First-principles data

Calculations on the band of the Mo-N stretch of NH bonded to Mo and N (one mode per cell) at the reacting site after the step O-MoCl4* + N2H4 → O-MoCl3(NHNH2)* + HCl (earlier: MoCl5 binds at O-H and loses Cl as HCl) on α-cristobalite SiO₂(101) surface with 4.9 single silanol groups per nm² (computational cell 1.6 nm² in area) with GGA-PBEsol (remark: the product may have lower forms) yield an avg. bond length (stretching bonds) of 1.943 Å.